Q: What does r²SCAN give for Sr₂P₂S₆ [P2₁/c]?
A: The modulus of rigidity is 17 GPa and the Young's modulus is 43 GPa.

Task: estimate the HSE06, as a correction to r2SCAN+rVV10 result for an Ag₂HgSiSe₄(0 0 1) slab [I4̄] (remark: from the mean of two faces 0.9 eV apart; a learned potential puts a cut that couldn't be used 0.13 J/m² lower).
Answer: HSE06 ionization potential 5.31 eV and hybrid-functional (HSE06) electron affinity at the most stable facet 3.88 eV

Q: What does r2SCAN+rVV10 give for Ag₂SiSeS₂ [Imm2]?
A: The net magnetization is 0.0 μ_B/atom.

Q: What does r2SCAN+rVV10 give for TlSbTe₂ [R3̄m]?
A: The elongation of the Wulff polyhedron is 1, the particle flatness (Wulff model) is 1.07, the weighted surface energy γ̄ (Wulff shape) is 0.34 J m-2, the 5 nm particle formation energy is -0.154 eV atom⁻¹ and the equilibrium crystal shape (ECS) sphericity Ψ is 0.96.